Computed values

According to transition-state theory on r2SCAN+rVV10, the reaction WF6 → WF5* + F* at a full inhibitor layer of acetylacetone (enol) (bound by Hacac + NH2* → C5H7O2* + NH3; 3.4 per nm²), less one molecule per cell, on amorphous Si3N4 film surface with NH2 and NH site densities of 4.3 and 4.3 nm⁻², respectively (1.16 nm² supercell, gas pressure 10 Pa) (remark: not checked against measurements; a product has no bond to the surface, and might desorb; a surface atom is drawn up, over an unknown barrier; an unconfirmed saddle; its edge-sharing tetrahedra may be unusually reactive; one patch of a glass that a learned potential made; the slab has a lower form; with estimated vibrations) has a log10(r_net / s⁻¹) per site at 250 °C, competing reactions neglected of -10.3, a log10(r_net / s⁻¹) per site at 400 °C, competing reactions neglected of -7.8 and a log10(r_net / s⁻¹) per site at 550 °C, competing reactions neglected of -6.2.
According to hybrid DFT (HSE06), a V_Ga center in InGaZnO4 (IGZO) [P2/m] (Ga and Zn ordered in rows, charge -2, spin 1/2, about Cs symmetry, nucleus: In with 6 O at 2.10 to 2.25 Å, 3.49 Å from the atom with the most spin) (remark: this charge is never the stable one; a lower, rearranged state exists; the state is in doubt; the isotropic part lacks core polarization) has a ¹¹⁵In isotropic hyperfine constant of -4.37 MHz and an anisotropic ¹¹⁵In hyperfine interaction constant b (A∥ = a + 2b) of 0.25 MHz.
According to r2SCAN+rVV10, the etch step (*Si)3Si(CH3) + H2O(g) → (*Si)2Si(CH3)(OH) + *SiH (H2O breaking the Si-Si back bond) on (111)-oriented Si with 100% of its top-layer atoms carrying one CH3 apiece (1.15 nm² surface cell) (remark: its k-points omit Γ, so the gap may be too wide) has an E_HOMO − E_vac of the slab before reaction of -4.10 eV and a lowest unoccupied level of the slab relative to the vacuum level before reaction of -2.71 eV.
At the ωB97M-V/SMD//B3LYP-D4 level, the second transition state in the aqueous cleavage of the Si-O bond of Si(OCH3)2(CH2CH2CH3)-OCH3 by acid hydrolysis with H3O⁺ (3 further explicit waters, etchant at 1 mol/L, associative path; at this point: Si-O breaks and H transfer) shows a WBI of the Si–O bond to the leaving group of 0.22, an IAO partial charge of the central Si of 1.77 e and a partial charge on the leaving oxygen from intrinsic atomic orbital analysis of -0.56 e.
At the r2SCAN+rVV10 level, BCl3 adsorbed on the clean Mo(110) surface (associative (non-dissociative) adsorption at 0.89 nm⁻²) (remark: at best metastable, as a reacted form is lower in r2SCAN+rVV10) shows a d_min(B_ads-Mo_surf) of 2.36 angstrom, a d_min(Cl_ads-Mo_surf) of 2.55 angstrom and a largest B-Cl bond length change upon adsorption of 0.153 angstrom.
According to DFT (r2SCAN), a Zn atom (bonded to 4 O; 2.29 Å from the defect) at interstitial H (charge -1; as a hydroxyl; nearest metals Zn at 2.3 Å, Zn at 2.4 Å, Zn at 2.8 Å, Zn at 2.8 Å and In at 2.8 Å) in a-InGaZnO (In:Ga:Zn = 5:1:6) (remark: such values missed their lab check; a learned potential made the glass; it may ionize in a larger cell; metals trap two of the electrons, and in HSE06 such forms are almost never as stable as charge +1; includes a lasting rearrangement of the glass) has a nuclear quadrupole coupling constant C_Q of ⁶⁷Zn of 31.1 MHz and a η_Q of 0.15.
According to r2SCAN+rVV10, the band of the antisymmetric C-H stretch of CH3 bonded to C (2 modes per cell) at the reacting site after the step O-H* + Ru(EtCp)(dmpd) → O-Ru(EtCp)* + Hdmpd (dmpd = 2,4-dimethylpentadienyl) on α-cristobalite SiO2(101) surface with 4.9 single silanol groups per nm² (cell area 1.6 nm²) (remark: such values missed their lab check in r2SCAN+rVV10; the product may have lower forms) has an intensity-weighted band center in the harmonic approximation of 3098 cm^-1, a Morse estimate of the anharmonic vibrational wave number of 2969 cm^-1 and a harmonic frequency ω of the deuterated analog (D for H) of 2294 cm^-1.
According to r2SCAN+rVV10, the reaction Hf-O + CH3OH → Hf-OCH3 + H-O of one molecule with one Hf-O bond in HfO2 in non-crystalline form (attack at the Hf of one HfO8 unit, 2.2 Å bond taken as typical, leaving O shared by 3 Hf at 103° and 144° to this bond) (remark: not checked against measurements; a learned potential made the glass; other bonds change too; the search is unsure in glasses with a metal) has an E(pre-reaction complex) − E(empty glass) − E(free molecule) of 2.22 eV.